{"formula": "trigonal ordered CdS0.5Se0.5", "sg": "P3m1", "xc": "HSE", "calculated max. energy gap near EF [eV]": 1.787, "calculated gap between the highest occupied and lowest unoccupied levels [eV]": 1.787}
{"formula": "trigonal ordered W0.5Mo0.5Te2", "sg": "P-3m1", "xc": "rev-vdW-DF2", "calculated max. energy gap near EF [eV]": 0.721, "calculated gap between the highest occupied and lowest unoccupied levels [eV]": 0.721}
{"formula": "GeAsSe", "case": "germanium-site aluminum (site 2 of 2) in a sheet, on 1 of 8 sublattice sites", "xc": "LDA", "calculated max. energy gap near EF [eV]": 1.669, "calculated gap between the highest occupied and lowest unoccupied levels [eV]": 0.000}
{"formula": "tetragonal GaAl2As3", "sg": "I-4m2", "case": "arsenic-site sulfur (next to 2 Al and 2 Ga), dopant: S, 6.67%", "xc": "GGA-PBE", "calculated max. energy gap near EF [eV]": 1.030, "calculated gap between the highest occupied and lowest unoccupied levels [eV]": 0.000}